Simulation summary

* clean (0001) facet of Ru, reaction RuCp2 → C10H9Ru* + H* (by C-H scission; RuCp2 = bis(cyclopentadienyl)ruthenium) at a full inhibitor layer of trimethoxy(propyl)silane (bound by Si(nPr)(OMe)3 → SiC6H15O3* + ½ H2; 1.9 per nm²), less one molecule per cell,, A = 1.57 nm² per cell: optB88-vdW//r²SCAN+rVV10 (remark: not checked against measurements) reaction energy before product desorption, relative to the separated reactants -1.56 eV
* amorphous multicomponent oxide with In, Ga and Zn cations in a mole ratio of 4:1:1, O atom (neighbours Zn at 1.94 Å (which has 5 O), In at 2.10 Å (6 O), In at 2.19 Å (6 O), In at 2.27 Å (6 O)), pristine structure from quench run 4, 1 eV line broadening, absolute energy scale set by the measured peak of ZnO: r²SCAN with a full core hole (remark: not checked against measurements; a learned potential made the glass) maximum cross-section σ_max of the 1st of 2 O K-edge absorption peaks 0.85 Mb, O K-edge XAS intensity at the top of peak 2 of 2 (as a cross section) 0.98 Mb
* amorphous multicomponent oxide with In, Ga and Zn cations in a mole ratio of 1:3:2, O atom (bonded to 1 In and 2 Ga at 1.85 to 2.14 Å) (the lower in coupling of 2 such), defect-free quenched configuration #7: LAK on r²SCAN geometries (remark: such values missed their lab check; a learned potential made the glass) oxygen-17 quadrupolar coupling C_Q 3.22 MHz
* amorphous Al2O3 with 7.2 OH per nm², reaction HBpin → B(pin)* + H* (HBpin = pinacolborane), 1.11 nm² cell: rev-vdW-DF2//r²SCAN+rVV10 (remark: not checked against measurements; one patch of a glass that a learned potential made; the product is barely a minimum; the slab has a lower form) reaction energy before product desorption, relative to the separated reactants -0.36 eV
* BuOH adsorbed on TiN(111), with a full layer of NH in the places of the next N, molecular adsorption, coverage 1.08 nm⁻²: r²SCAN+rVV10 (remark: an idealized termination) min. d(H···N), H-bond with the adsorbed molecule's O-H as the donor 2.16 Å, largest adsorption-induced change in O-H bond length 0.013 Å, largest-magnitude change in C-C bond length on adsorption (signed) 0.011 Å
* H-terminated Si(100)-(2×1) with one H per dimer atom, reaction Si-H* + MoO2Cl2 → Si-MoO2Cl* + HCl (ligand exchange on a hydrogen-ended surface), A = 1.18 nm² per surface cell: r²SCAN+rVV10 bond distance of the new Mo-Si bond in the product state 2.55 Å
* an extra H atom in amorphous Ti42Si8N50, in one cell, at the most stable site, with nearby atoms Ti 2.06, Ti 2.08, Ti 2.16, Ti 2.27 Å away: r2SCAN (remark: a learned potential made the glass) Bader charge on H -0.60 e, partial atomic volume Ω_H (rough estimate) 0.1 Å3, maximum atomic displacement in the host (occurring for Ti) 0.13 Å
* gas-phase reaction Ru(C6H6)(dmbd) → Ru(C6H6) + dmbd, dmbd: 2,3-dimethylbutadiene: a collision-limit estimate on r²SCAN-D4//PBE0-D3(BJ) (remark: not checked against measurements) upper limit of log10 k∞ (k∞ in s⁻¹) at 200 °C -19.9, upper limit of log10 k∞ (k∞ in s⁻¹) at 300 °C -12.9, upper limit of log10 k∞ (k∞ in s⁻¹) at 400 °C -8.1